r2SCAN+U predicts that triclinic MnIn2VCl6 [No. 2] has an electron effective mass of 0.88 m_0.
r2SCAN predicts that cubic strontium nitride fluoride [No. 227] has an electron effective mass of 0.42 m_0.
r2SCAN gives Ag2UV2Se6 [C2/m] an electron effective mass of 2.10 m_0.
r2SCAN+rVV10 predicts that triclinic C12H28N4O2P2 [No. 2] has an electron effective mass of 13.00 m_0.